Simulation summary

When substitutional carbon on the aluminum site in wurtzite AlN (space group P6₃mc) (charge 0, Cs symmetry) is calculated with RPBE at r2SCAN's lattice, the mean distance from C to 3 N neighbours (for the defect's C) is 1.488 Å.